Simulation summary

| compound | symmetry | system | theory | result |
|---|---|---|---|---|
| monoclinic PbAtI | Cm | - | HSE06 hybrid DFT | calculated E_g 2.49 eV |
| tetragonal ScAl4P5 | I-4 | - | DFT (PBEsol) | static dielectric constant ε_0 11.5 |
| TiNBr | R-3m | -3% uniaxial strain along [11-20], other dimensions held | DD-RSH-CAM | calculated E_g (direct) 2.650 eV |
| Ge3S2Se2Te2 | P3m1 | on the lattice of Sn3S2Se2Te2 | LDA+SOC | DOS within ~0.2 eV of E_F 0.494 states/eV per atom |